Simulation summary

Within r²SCAN, a neutral Li interstitial in LiC (space group Immm) (32-atom cell) is found to have a largest host-atom relaxation distance of 0.183 Å.
Within LDA, Hf₂CN (space group P4/mmm, tetragonal) is found to have a near-Fermi-level density of states (DOS, window half-width ≈ 0.4 eV) of 0.220 states/eV per atom and an excess enthalpy over a mechanical mixture of Fm-3m HfN and Fm-3m HfC of -60.51 meV atom⁻¹.
SiGeO4 (space group Cmmm) was studied in HSE06+D3(BJ)-ATM, where its computed energy band gap equals 5.11 eV.
Within r²SCAN, YIn2Ga9N12 (space group P1) is found to have a volume per atom of 12.5 A^3/atom.